Calculated properties

With HSE06, we obtain for CaCrO4 (space group I41/amd) a calculated band gap of 3.70 eV.
With r2SCAN, we obtain for ordered Ba$_{0.5}$Ca$_{0.5}$O$_2$ (space group #127) a calculated band gap of 2.45 eV.
With r2SCAN, we obtain for La$_4$O$_5$Te$_3$Th (space group #129) a calculated band gap of 1.12 eV.
Calculations on Mo$_2$O$_{11}$Ta$_2$ (space group #12) with HSE06 yield a calculated band gap of 2.57 eV.